First-principles data

Ta(110) + 13.0 Cl/nm² (adsorbed on the bare surface), 0.92 nm² slab cell
functional: r²SCAN+rVV10
remark: from a provisional projection
⟨ICOHP⟩ of Cl–Ta bonds, added Cl bound to 3 Ta: -2.60 eV
average Cl–Ta ICOBI of added Cl atoms coordinated to 3 Ta: 0.35

monoclinic HfO<sub>2</sub>, Ba–Nb defect pair (BaHf–NbHf), charge 0, spin 1/2, about C1 symmetry, nucleus: Hf with 7 O at 2.00 to 2.77 Å, 2.77 Å from the atom with the most spin
functional: PBEsol on HSE06 geometries
remark: this charge is never the stable one
∫(ρ↑ − ρ↓) dV over the atom's Voronoi cell: -0.005 electrons

cubic diamond (C), substitutional Au impurity (AuC), charge -1, spin 1, about C3v symmetry, nucleus: Au with 6 C at 1.89 to 2.54 Å, part of the defect and with the most spin
functional: r²SCAN on HSE06 geometries
remark: transition-metal guests' couplings missed their lab check; the orbital term is left out, and may be large
isotropic hyperfine parameter a for ¹⁹⁷Au: -64.8 MHz
¹⁹⁷Au anisotropic hyperfine coupling b (A<sub>∥</sub> = a + 2b): -17.9 MHz

gaseous BBr3(OMe2), name: tribromo(dimethyl ether)boron
functional: G0W0@ωB97X-D3(BJ)//ωB97X-D3(BJ)
electron binding energy of occupied level 1, numbered downward from the highest with degenerate levels taken together: 9.6 eV
electron binding energy of occupied level 2, numbered downward from the highest with degenerate levels taken together: 10.0 eV
electron binding energy of occupied level 3, numbered downward from the highest with degenerate levels taken together: 10.6 eV
electron binding energy of occupied level 4, numbered downward from the highest with degenerate levels taken together: 11.0 eV
electron binding energy of occupied level 5, numbered downward from the highest with degenerate levels taken together: 12.3 eV
electron binding energy of occupied level 6, numbered downward from the highest with degenerate levels taken together: 12.8 eV

amorphous Ga<sub>2</sub>O<sub>3</sub> (a-Ga<sub>2</sub>O<sub>3</sub>), O atom (bonded to 4 Ga; 3.67 Å from the defect) at interstitial H (charge -1; as a hydroxyl; nearest metals Ga at 2.4 Å, Ga at 2.5 Å, Ga at 2.7 Å, Ga at 3.3 Å and Ga at 3.3 Å)
functional: r2SCAN
remark: such values missed their lab check; a learned potential made the glass; metals trap two of the electrons; includes a lasting rearrangement of the glass; the sign means little, as η is near 1
¹⁷O quadrupolar coupling constant C_Q: 1.83 MHz
asymmetry η<sub>Q</sub> of the quadrupole coupling tensor: 0.99

amorphous InGaZnO_x (In/Ga/Zn molar ratio 2/3/1), O atom (bonded to 2 In and 1 Zn; 2.91 Å from the defect) at an O vacancy (charge 0; the missing O was bonded to 3 In; nearest metals In at 1.4 Å, In at 2.1 Å, In at 2.2 Å, Ga at 3.1 Å and Zn at 3.3 Å)
functional: r2SCAN
remark: such values missed their lab check; a learned potential made the glass
¹⁷O quadrupolar coupling constant C_Q: 5.11 MHz
asymmetry η<sub>Q</sub> of the quadrupole coupling tensor: 0.84

hydroxylated α-Al2O3(0001), with 15.3 bridging OH per nm², N atom (in C9H17N2Zr; bonded to 2 C and Zr; one of 2 alike) of the adsorbed product of the step O-H* + ZrCp(NMe2)3 → O-Zr(C5H5)(NMe2)2* + HNMe2, coverage 0.73 per nm²
functional: PBEsol ΔSCF on r²SCAN+rVV10 geometries
remark: not checked against measurements; the product may have lower forms
nitrogen 1s core-level binding-energy shift relative to gas-phase CpZr(NMe2)3 N bonded to 2 C and Zr, averaged over 3 atoms: -1.59 eV

As2Se3 in C2/m, interstitial Co
functional: HSE06
remark: a lower state may be missing; less sure for a partly filled d or f shell; a charge may not be stable; this method missed its lab check
(0/1+) CTL above the VBM: 0.91 eV
(0/1+) CTL below the CBM: 0.11 eV
(1−/0) CTL above the VBM: 0.98 eV
(1−/0) CTL below the CBM: 0.04 eV

bare Rh(111), reaction RuCp2 → Ru(C5H5)* + C5H5* (dissociative adsorption), 0.99 nm² cell
functional: r²SCAN+rVV10
remark: r2SCAN+rVV10's magnetism here may be an artefact
change in zero-point energy on adsorption, before reaction: -0.07 eV

rutile SnO<sub>2</sub> in P4<sub>2</sub>/mnm, No. 136, Ga-for-Sn substitution (GaSn), total magnetic moment 2 μB for q = +1 and 1 μB for q = 0, metastable configuration at q = 0
functional: HSE06
remark: such values missed their lab check
effective harmonic phonon energy of the q = +1 potential energy curve in the +1/0 configuration coordinate diagram: 26 meV
Franck–Condon relaxation energy in charge state 0 after a vertical transition from charge state +1: 1.33 eV
Huang–Rhys factor in charge state 0, starting from the geometry of charge state +1: 38
effective harmonic phonon energy of the q = 0 potential energy curve in the +1/0 configuration coordinate diagram: 30 meV
full width at half maximum of the emission band at 0 K for electron capture at charge +1: 0.52 eV

perovskite BaZrO3 with 1 Y for Zr and 1 interstitial H in 8 formula units, lowest arrangement found, stress-free, space group P1, pseudocubic axes a ≤ b ≤ c, single domain at 0 K and fixed strain
functional: r²SCAN+rVV10 with PBEsol's Born charges and ε∞
remark: this method missed its lab check; the cell is polar, so this may be a frozen ferroelectric's response
average static permittivity ⟨ε<sub>s</sub>⟩: 44.7
static dielectric constant along a: 40.4
total (electronic + ionic) dielectric constant along b: 52.2
ε<sub>c</sub>(0): 41.4

reaction SiH2Cl2* → SiH2Cl* + Cl* on Si-terminated IrSi(011) (axes b < a < c) precovered with 8.9 Cl per nm², slab cell with a surface area of 1.57 nm²
functional: harmonic transition-state theory on RPBE//rev-vdW-DF2
remark: the layer rearranges into a higher form than its reference, and a lower one may exist; the reactant is unbound in this method, so this means little
decadic logarithm of the forward rate coefficient in s⁻¹ at 200 °C: -10.1
decadic logarithm of the forward rate coefficient in s⁻¹ at 300 °C: -6.4
decadic logarithm of the forward rate coefficient in s⁻¹ at 400 °C: -3.8

amorphous InGaZnO_x (In/Ga/Zn molar ratio 3/2/1), O atom (bonded to 3 In and 1 Ga at 1.92 to 2.37 Å), melt-quench model no. 3, without defects
functional: r2SCAN
remark: such values missed their lab check; a learned potential made the glass; the sign means little, as η is near 1
¹⁷O quadrupolar coupling constant C_Q: -1.95 MHz
asymmetry η<sub>Q</sub> of the quadrupole coupling tensor: 0.92

amorphous indium gallium oxide with an atomic In:Ga ratio of 2:1, 10 non-hydroxyl O atoms (those within 4 Å of the defect) at interstitial H (charge -1; as a hydroxyl; nearest metals In at 2.6 Å, In at 2.6 Å, In at 2.8 Å, In at 2.9 Å and In at 3.3 Å)
functional: r2SCAN
remark: not checked against measurements; a learned potential made the glass; metals trap two of the electrons, and in HSE06 such forms are almost never as stable as charge +1; without the cell's charged background, about 0.2 eV higher per unit of positive charge
mean O 1s binding energy shift in the initial-state approximation, relative to the same atoms without the defect: 0.02 eV

amorphous InGaZnO_x (In/Ga/Zn molar ratio 3/1/2), H atom (neighbours In at 1.98 Å (which has 4 O), In at 2.08 Å (5 O); nearest O at 2.53 and 2.58 Å) at an O vacancy with one H 3.3 Å away (charge -1; as H on metal; the missing O was bonded to 3 In and 1 Zn; the metals nearest to the vacant site are In at 1.7 Å, In at 2.1 Å, In at 2.5 Å, In at 2.7 Å and Zn at 3.7 Å)
functional: LAK on r²SCAN geometries
remark: such values missed their lab check, which had only other elements; a learned potential made the glass; it may ionize in a larger cell; metals trap two of the electrons, and in HSE06 such forms are almost never as stable as charge +1
²H quadrupole coupling C_Q (eQV_zz/h): 0.038 MHz
asymmetry η<sub>Q</sub> of the quadrupole coupling tensor: 0.14

surface obtained by adding 2.5 F atoms per nm² to bare Mo(100), recoil ejection of MoF from the surface, kick along the outward normal to the group MoF as a whole with ligands that it shared with its neighbours, which has 9 Mo-Mo and 1 F-Mo bonds to the surface and whose Mo lies 1.67 Å below the highest atom, 0.79 nm² cell at 0 K
functional: r²SCAN+rVV10 on r²SCAN geometries
remark: the same calculation in r2SCAN missed its lab check on differences between elements' cohesive energies
ΔE for removal of neutral MoF to infinity (all atoms frozen): 7.84 eV

amorphous In-Ga oxide (In:Ga = 1:5), O atom (bonded to 3 Ga at 1.85 to 1.90 Å), defect-free, quenched sample 8
functional: HSE06 on r²SCAN geometries
remark: such values missed their lab check; a learned potential made the glass
¹⁷O quadrupolar coupling constant C_Q: 5.52 MHz

ZrSiO4 in I41/amd, N on O's site next to N on O's site, charge +1, spin 1/2, about C1 symmetry, nucleus: O with 1 Si at 1.61 Å and 2 Zr at 2.15 to 2.31 Å, 2.83 Å from the atom with the most spin
functional: r²SCAN on HSE06 geometries
remark: a lower, rearranged state exists; in a test radical the isotropic part was over 25% off the all-electron value
isotropic part of the ¹⁷O hyperfine tensor: -4.47 MHz
electron–nuclear dipolar coupling constant T for ¹⁷O (A∥ = A<sub>iso</sub> + 2T): -3.30 MHz

the gas-phase ligand exchange Sc(N(CH3)2)3 + SiH2Cl2 → Sc(N(CH3)2)2Cl + SiH2ClN(CH3)2
functional: r²SCAN-D4//ωB97X-D3(BJ)
remark: not checked against measurements
ΔH<sub>rxn</sub> at 298 K: -107.2 kJ mol⁻¹

amorphous gallium zinc oxide with an atomic Ga:Zn ratio of 5:1, O atom (of those within 4 Å) whose 1s level changes most at an O vacancy holding two H (charge 0)
functional: r²SCAN ΔSCF
remark: not checked against measurements; a learned potential made the glass; some sites include a lasting rearrangement of the glass
ΔE<sub>B</sub>(O 1s) relative to the O average in the defect-free film (mean of 8 sites): 0.09 eV
lowest O 1s core-level shift among 8 sites, relative to the mean O 1s binding energy of the defect-free film: -0.62 eV
maximum ΔE<sub>B</sub>(O 1s) over 8 sites, referenced to the mean for O in the defect-free film: 1.02 eV
dispersion (1 s.d.) of oxygen 1s core-level shifts among 8 sites: 0.55 eV

reaction Ni(CH<sub>2</sub>CHCH<sub>2</sub>)<sub>2</sub>* → Ni(CH<sub>2</sub>CHCH<sub>2</sub>)(CH<sub>2</sub>CCH<sub>2</sub>)* + H* on Ni-terminated δ-Ni<sub>2</sub>Si(100) (axes b < a < c) precovered with 8.6 SiCl per nm², slab cell with a surface area of 1.05 nm²
functional: harmonic transition-state theory on RPBE//rev-vdW-DF2
remark: the layer has a lower arrangement that the search missed; the surface itself rearranges; the layer rearranges into a higher form than its reference, and a lower one may exist; the barrier may be too low, as DFT didn't follow the whole path
decadic logarithm of the reactive sticking coefficient at 300 °C in the absence of blocking by the layer: -61.6

Si substituting for Mo at the coincidence interface of tetragonal MoSi<sub>2</sub>(110) with Ti-terminated TiN(111), antisite areal density 1/0.71 nm⁻², 4:9 coincidence-site supercell, twisted by 0.1°, with 0.9% and 0.6% strain on TiN
functional: RPBE
remark: not checked against measurements; an idealized interface, with no sites tried inside the TiN
segregation energy at the most stable site, relative to a substitutional site in bulk MoSi<sub>2</sub> (negative = favorable segregation): -3.41 eV

monoclinic ZrO<sub>2</sub> in P2<sub>1</sub>/c, No. 14, Ti–O defect pair (Ti<sub>Zr</sub>–O<sub>i</sub>), charge state -2
functional: r2SCAN
remark: such values missed their lab check, which had only other elements
initial-state Zr 3d core-level binding energy shift relative to the pristine crystal for an atom 2.1 Å from the defect center: -0.21 eV
initial-state Zr 3d core-level binding energy shift relative to the pristine crystal for an atom 2.3 Å from the defect center: -0.48 eV
initial-state Zr 3d core-level binding energy shift relative to the pristine crystal for an atom 3.7 Å from the defect center: -0.39 eV

TiAl in P4/mmm, No. 123, L1_0 phase compressed along [100] with lateral and shear stresses relaxed
functional: PBEsol
true compressive stress at 0.8% compression: 0.82 GPa
true compressive stress at 2% compression: 1.85 GPa
true compressive stress at 4% compression: 3.56 GPa
true compressive stress at 6% compression: 5.36 GPa
true compressive stress at 8% compression: 7.21 GPa
true compressive stress at 10% compression: 8.65 GPa